Calculated properties

When the first intermediate in HCl-induced Sc–O bond rupture in water for a Sc(OH)F(H$_2$O)–OSc(OH)$_2$(H$_2$O) cluster representing Sc$_2$O$_3$ (3 further explicit waters, etchant at 1 mol/L, its parts already together, a path on which the metal first binds the new group; at this point: with the bond whole and a new group other than water on the metal) is calculated with B3LYP-D4/C-PCM, the Sc-O distance (bond to the leaving group) is 2.117 Å, the Sc-Cl distance (new bond) is 2.510 Å and the angle between the new bond and the bond to the leaving group is 165 degrees.

When gaseous Sc(OH)⁺ (doublet, cation of: hydroxoscandium) is calculated with ωB97X-D3(BJ), the Sc-O distance is 1.809 Å.

We ran ωB97X-D3(BJ) on gaseous ScOBr⁻ (doublet, anion of: bromooxoscandium) and found that its Sc-O distance is 1.691 Å, its Sc-Br distance is 2.602 Å and its Br-Sc-O angle is 121 degrees.

We ran B3LYP-D4/C-PCM on the intermediate in the aqueous cleavage of the Sc-O bond of Sc(OH)2(H2O)-OSc(OH)2(H2O) (a cluster model of Sc2O3) by HF with H3O⁺ (3 further explicit waters, etchant at 1 mol/L, its parts already together, a path on which the metal first binds the new group; at this point: with the bond whole and a new group other than water on the metal) and found that its Sc-O distance (bond to the leaving group) is 2.093 Å, its Sc-F distance (new bond) is 1.932 Å and its angle between the new bond and the bond to the leaving group is 99 degrees.

When the first transition state in the aqueous cleavage of the Sc-O bond of Sc(OH)F(H2O)-OSc(OH)2(H2O) (a cluster model of Sc2O3) by F⁻ (3 further explicit waters, etchant at 1 mol/L, a path on which the metal first binds the new group; at this point: Sc-F forms) is calculated with B3LYP-D4/C-PCM, the Sc-O distance (bond to the leaving group) is 2.146 Å, the magnitude of the imaginary frequency is 113 cm-1, the Sc-F distance (forming bond) is 2.589 Å and the angle between the forming bond and the bond to the leaving group is 78 degrees.